Simulation summary

| crystal | case | method | remark | result |
|---|---|---|---|---|
| pristine rutile TiO$_{2}$(110) | O atom (in ClMoO2; bonded to Mo) of the adsorbed product of the step MoO2Cl2 → MoO2Cl* + Cl*, 0.87 nm⁻² coverage | r²SCAN+rVV10 | the product may have lower forms | bond length O-Mo 1.67 Å; height above the adsorbate-free surface's top heavy atom 2.5 Å |
| bare a-InGaZnO$_{4}$ | O atom (bonded to Mo, and to Ga of the surface) of intact adsorbed MoO2Cl2, 0.86 nm⁻² coverage | r²SCAN+rVV10 | one small patch, and a learned potential made the glass; partly dissociated, with a bond stretched by over 18%; at best metastable, as a reacted form is lower | bond length O-Mo 1.73 Å; bond length O-Ga (to the surface) 2.21 Å; height above the adsorbate-free surface's top heavy atom 0.0 Å |
| Mo(110), with half a layer of O in threefold hollows (2×1) | surface O atom (bonded to 3 Mo, and to Ga of the adsorbate; 0.1 Å above the adsorbate-free surface's top heavy atom) beside intact adsorbed GaEt3, coverage 0.89 per nm² | r²SCAN+rVV10 | at best metastable, as a reacted form is lower | bond length O-Mo 2.08 Å; bond length O-Ga (to the adsorbate) 2.16 Å |
| hydroxylated wurtzite ZnO(0001) (5.6 bridging OH/nm²) | O atom (bonded to Mo, and to Zn of the surface) of intact adsorbed MoO2Cl2, 0.92 nm⁻² coverage | r²SCAN+rVV10 | the slab has an unscreened polarization field; partly dissociated, with a bond stretched by over 18%; a bond of the surface opens | bond length O-Mo 1.76 Å; bond length O-Zn (to the surface) 2.07 Å; height above the adsorbate-free surface's top heavy atom 0.8 Å |
| clean (110)-oriented GaAs surface | O atom (bonded to Mo, and to Ga of the surface; one of 2 alike) of intact adsorbed MoO2Cl2, 0.74 nm⁻² coverage | r²SCAN+rVV10 | - | bond length O-Mo 1.73 Å; bond length O-Ga (to the surface) 2.14 Å; height above the adsorbate-free surface's top heavy atom 0.9 Å |
| clean (10$\bar{1}$0)-oriented AlN surface | O atom (in ClMoO2; bonded to Mo, and to Al of the surface) of the adsorbed product of the step MoO2Cl2 → MoO2Cl* + Cl*, 1.08 nm⁻² coverage | r²SCAN+rVV10 | the product may have lower forms | bond length O-Mo 1.83 Å; bond length O-Al (to the surface) 1.76 Å; height above the adsorbate-free surface's top heavy atom 1.7 Å |
| adsorbate-free Ir(111) | O atom (in MoO2; bonded to Mo) of the adsorbed product of the step MoO2Cl* → MoO2* + Cl* (earlier: MoO2Cl2 dissociates at its bond to Cl), 0.98 nm⁻² coverage | r²SCAN+rVV10 | the product may have lower forms | bond length O-Mo 1.69 Å; height above the adsorbate-free surface's top heavy atom 3.5 Å |
| bare W(110) | O atom (bonded to Mo, and to 2 W of the surface) of intact adsorbed MoO2Cl2, coverage 0.88 per nm² | r²SCAN+rVV10 | partly dissociated, with a bond stretched by over 18%; at best metastable, as a reacted form is lower | bond length O-Mo 2.02 Å; shortest bond length O-W (to the surface) 2.06 Å; longest bond length O-W (to the surface) 2.12 Å; height above the adsorbate-free surface's top heavy atom 1.7 Å |